Calculated properties

When Lu3Pd6Ag2Au [C2/m] is calculated with r²SCAN, the mean separation ⟨d⟩ between silver and its 12 closest neighbors is 2.902 Å and the mean separation ⟨d⟩ between gold and its 12 closest neighbors is 2.897 Å. When Ni8AgAu [P2/m] is calculated with r²SCAN, the mean separation ⟨d⟩ between silver and its 12 closest neighbors is 2.672 Å and the mean separation ⟨d⟩ between gold and its 12 closest neighbors is 2.666 Å. We ran r²SCAN on monoclinic SnAuAg₄ [C2] and found that its mean separation ⟨d⟩ between silver and its 12 closest neighbors is 2.956 Å.